| Compound | Symmetry | Case | Theory | Remark | Result |
|---|---|---|---|---|---|
| Ti4Nb3N7 | C2/m, No. 12 | neutral nitrogen vacancy (V_N) (site 2 of 4), cell size N_atoms = 42 | HSE12s | - | density of electronic states g(E) within roughly 0.4 eV on either side of the Fermi level 0.306 states/eV per atom |
| MgIrZn2 | I-4m2, No. 119 | (100) facet, thickness t = 5.6 Å | r2SCAN | doubtful | density of electronic states g(E) within roughly 0.2 eV on either side of the Fermi level 0.386 states/eV per atom |
| Ba2Au | I4/mmm, No. 139 | neutral native barium interstitial (Ba_i), cell size N_atoms = 27 | HSE06 | - | density of electronic states g(E) within roughly 0.4 eV on either side of the Fermi level 0.777 states/eV per atom |
| Au5Zn2 | C2/c, No. 15 | - | SevenNet-0 (machine-learned potential) | without LO-TO splitting | maximum zone-center phonon frequency (no LO-TO splitting) 159 cm^-1 |
| SrCuGe | P4/nmm | neutral Cu vacancy, 24-atom cell | r2SCAN | - | mean outward relaxation of the nearest neighbours around the defect 0.038 Å; max. displacement of host atoms 0.101 Å |
| Zr2NiCu | P21/m, No. 11 | (010) facet, thickness t = 8.3 Å | BLYP | doubtful: it includes the strain energy of another functional's geometry | surface energy 1.56 J m⁻² |
| Pt4NiAu | P4/mmm | - | r²SCAN+rVV10 | doubtful | spin polarization near the Fermi level -24.44 % |
| SrAgZnSi2 | I-4m2, No. 119 | - | MACE-MPA-0 (machine-learned potential) | - | G_VRH 37.07 GPa; Young's modulus E in the Hill approximation 92.80 GPa; C11 114.9 GPa; C12 19.89 GPa; C13 45.72 GPa; C33 110.7 GPa |
| Al4SnGeTe2 | I-4, No. 82 | - | MACE-MPA-0 (machine-learned potential) | - | speed of sound (shear waves, polycrystal) 2.223 km/s; Debye characteristic temperature from elastic data 241.5 K |
| CsRbBi2S4 | C2 | (100) surface, 11.8 Å film | LDA | - | E_vac − E_VBM 4.95 eV |
| BeAg2GeSe4 | I-4, No. 82 | bromine incorporated on the selenium sublattice (Br_Se), 1/16 substitution | r²SCAN+D3(BJ)-ATM | - | net μ_spin per cell 1 μ_B; largest atomic spin magnetic moment 0.221 μ_B |
| InGaSSe | Cm, No. 8 | 2D sheet, 2-layer | r²SCAN+D3(BJ) | doubtful | conduction band minimum below the vacuum level 3.76 eV |
| SrAuBi | P-6m2, No. 187 | (11-20) facet, thickness t = 9.5 Å | r²SCAN+D3(BJ)-ATM | - | work function φ 3.35 eV |
| Ti3Pt | Pm-3n | Ir substituting for Pt, 1 in 8 | PBEsol | - | density of electronic states g(E) within roughly 0.4 eV on either side of the Fermi level 1.226 states/eV per atom |
| HMnNiO3 | Cmc21, No. 36 | gold incorporated on the manganese sublattice (Au_Mn), 1/4 substitution | r2SCAN | - | net μ_spin per cell 4 μ_B; largest atomic spin magnetic moment 3.376 μ_B |
| SrH2F4 | Fddd | - | TPSSh | - | median energy of optical excitations 18.51 eV |